We ran DFT (PBE) on Co3Pr2Si5 (space group Ibam, no. 72) (remark: 4f moments left out) and found that its maximum local moment m_max is 0.46 μB, its μ0M is 0.04 T, its Fermi-level spin polarization magnitude is 1 % and its magnetic energy difference ΔE = E_other − EFM (lowest-energy other order) is 2 meV per magnetic atom.
When Fe2Ge (space group Cmcm, no. 63) is calculated with r2SCAN meta-GGA (remark: the magnetic order is undecided), the maximum local moment m_max is 2.78 μB, the μ0M is 0.00 T, the Fermi-level spin polarization magnitude is 0.0 % and the magnetic energy difference ΔE = E_other − EFM (lowest-energy other order) is -1 meV per magnetic atom.
We ran r2SCAN+U on Fe3La4O12 (space group R-3, no. 148) (remark: the magnetic order is undecided) and found that its maximum local moment m_max is 3.64 μB, its μ0M is 0.62 T, its Fermi-level spin polarization magnitude is 100 % and its magnetic energy difference ΔE = E_other − EFM (lowest-energy other order) is 0.0 meV per magnetic atom.
When Co16Nb6Ge7 (space group Fm-3m, no. 225) is calculated with r2SCAN meta-GGA, the maximum local moment m_max is 1.38 μB, the μ0M is 0.00 T, the Fermi-level spin polarization magnitude is 0.0 % and the magnetic energy difference ΔE = E_other − EFM (lowest-energy other order) is -39 meV per magnetic atom.
When VMn2O6 (space group P4_2/mnm, no. 136) is calculated with B3LYP, the maximum local moment m_max is 2.53 μB, the μ0M is 0.00 T and the magnetic energy difference ΔE = E_other − EFM (lowest-energy other order) is -2 meV per magnetic atom.
We ran DFT (PBE) on NiAs-type VTe (space group P63/mmc) and found that its maximum local moment m_max is 2.15 μB, its μ0M is 0.00 T, its Fermi-level spin polarization magnitude is 0.0 % and its magnetic energy difference ΔE = E_other − EFM (lowest-energy other order) is -192 meV per magnetic atom.
When Li2(IO3)2(O2) (space group P1) is calculated with r2SCAN meta-GGA (remark: the magnetic order is undecided), the maximum local moment m_max is 0.57 μB, the μ0M is 0.13 T and the magnetic energy difference ΔE = E_other − EFM (lowest-energy other order) is 0.0 meV per magnetic atom.
We ran r2SCAN+U on SrCaFe2O6 (space group R32) and found that its maximum local moment m_max is 3.48 μB, its μ0M is 0.84 T, its Fermi-level spin polarization magnitude is 100 % and its magnetic energy difference ΔE = E_other − EFM (lowest-energy other order) is 61 meV per magnetic atom.
We ran r2SCAN meta-GGA on MnVMgH6 (space group F-43m, no. 216) and found that its maximum local moment m_max is 1.84 μB, its μ0M is 0.38 T and its magnetic energy difference ΔE = E_other − EFM (lowest-energy other order) is 15.6 meV per magnetic atom.
When Cs2AgNiF6 (space group I4/mmm) is calculated with r2SCAN+U, the maximum local moment m_max is 1.64 μB, the μ0M is 0.07 T and the magnetic energy difference ΔE = E_other − EFM (lowest-energy other order) is 1.2 meV per magnetic atom.
We ran r2SCAN+U on V4CrO6 (space group C2/m, no. 12) (remark: the magnetic order is undecided) and found that its maximum local moment m_max is 2.38 μB, its μ0M is 0.00 T and its magnetic energy difference ΔE = E_other − EFM (lowest-energy other order) is -176 meV per magnetic atom.
We ran r2SCAN meta-GGA on cesium manganese trichloride (space group R-3m, no. 166) and found that its maximum local moment m_max is 4.42 μB, its μ0M is 0.00 T and its magnetic energy difference ΔE = E_other − EFM (lowest-energy other order) is -40 meV per magnetic atom.